Simulation summary

When Cs2SeTeS (space group Cc) is calculated with HSEsol (remark: doubtful: it includes the strain energy of another functional's geometry), the Cs2SeS2–Cs2SeTe2 mixing energy (Cmc21 endmembers as reference) is 18.27 meV atom⁻¹.

We ran DFT-HSE06 on Cs4Se2Te3S (space group P1) and found that its Cs2SeS2–Cs2SeTe2 mixing energy (Cmc21 endmembers as reference) is 10.72 meV atom⁻¹.